{"compound": "ordered Sn0.5Ge0.5S0.25Se1.75", "space_group": "Pm, No. 6", "system": "B-for-Ge substitution (next to 2 S and 4 Se), on 1 of 4 sublattice sites", "method": "rVV10", "calculated gap between filled and empty levels [eV]": 0.000}
{"compound": "indium gallium aluminum antimonide In2Ga4AlSb7", "space_group": "Imm2, No. 44", "system": "neutral In antisite on the Sb site (next to 1 Al and 3 Ga), 28-atom simulation cell", "method": "DFT (r2SCAN)", "calculated gap between filled and empty levels [eV]": 0.000}
{"compound": "copper manganese tungsten selenide Cu6MnWSe8", "space_group": "P-4m2, No. 115", "system": "P-for-Se substitution (next to 3 Cu and 1 Mn), on 1 of 16 sublattice sites", "method": "hybrid DFT (HSE06)", "calculated gap between filled and empty levels [eV]": 0.150, "net spin moment of the cell [μB]": 5, "largest spin moment on one atom [μB]": 3.869}
{"compound": "ordered Cd0.4Hg0.6S0.2Te0.8", "space_group": "Cm, No. 8", "method": "SCAN+rVV10", "calculated gap between filled and empty levels [eV]": 0.000}
{"compound": "ordered In0.5Ga0.5S0.5Te0.5", "space_group": "P-6m2, No. 187", "method": "HISS+SOC", "calculated gap between filled and empty levels [eV]": 0.026}
{"compound": "h-BN", "system": "Fe-for-B substitution, on 1 of 24 sublattice sites", "method": "rVV10", "calculated gap between filled and empty levels [eV]": 0.638}
{"compound": "lead cadmium tin selenide PbCdSn2Se4", "space_group": "Pm, No. 6", "system": "neutral Sn vacancy (site 2 of 2), 32-atom simulation cell", "method": "hybrid DFT (HSE06)", "calculated gap between filled and empty levels [eV]": 0.088}
{"compound": "ordered Ge2.5Si4.5C", "space_group": "Pm, No. 6", "system": "Al-for-Si substitution (site 4 of 9), on 1 of 18 sublattice sites", "method": "hybrid DFT (HSE06)", "calculated gap between filled and empty levels [eV]": 0.000}
{"compound": "In3Al3N5P", "space_group": "Cm, No. 8", "system": "neutral N vacancy (site 1 of 5), 36-atom simulation cell", "method": "hybrid DFT (HSE06)", "calculated gap between filled and empty levels [eV]": 0.000}
{"compound": "calcium bismuth sulfide CaBi2S4", "system": "neutral Bi vacancy in a sheet, 28-atom simulation cell", "method": "r2SCAN+D3(BJ)-ATM", "calculated gap between filled and empty levels [eV]": 0.681}
{"compound": "chalcopyrite CdGeAs2", "system": "Cr-for-Ge substitution, Cr doping level: 25%", "method": "CAM-B3LYP", "remark": "doubtful: the run may have ended in a false, metastable or unconverged electronic or spin state", "calculated gap between filled and empty levels [eV]": 0.000}
{"compound": "AgHgPS4", "space_group": "Pc", "system": "Sb substituting for S (site 1 of 4), 1 in 16", "method": "hybrid DFT (HSE06)", "calculated gap between filled and empty levels [eV]": 1.097, "net spin moment of the cell [μB]": 1, "largest spin moment on one atom [μB]": 0.299}
{"compound": "ordered Cs0.5K0.5ClF", "space_group": "I4mm, No. 107", "system": "neutral Cl vacancy (5-fold site), 30-atom simulation cell", "method": "HISS", "calculated gap between filled and empty levels [eV]": 4.017, "net spin moment of the cell [μB]": 1, "largest spin moment on one atom [μB]": 0.566}
{"compound": "fergusonite YNbO4", "space_group": "C2/c", "system": "Mo substituting for Y, 1 in 4", "method": "r2SCAN0", "calculated gap between filled and empty levels [eV]": 3.866, "net spin moment of the cell [μB]": 3}
{"compound": "Pb3Sn3S4Se2", "space_group": "P-1, No. 2", "system": "Al-for-Sn substitution (next to 3 S and 3 Se), on 1 of 9 sublattice sites", "method": "DFT (r2SCAN)", "calculated gap between filled and empty levels [eV]": 0.000}
{"compound": "hafnium vanadium oxide HfVO4", "space_group": "C2/m, No. 12", "method": "hybrid DFT (HSE06)", "calculated gap between filled and empty levels [eV]": 3.075, "largest spin moment on one atom [μB]": 0.793}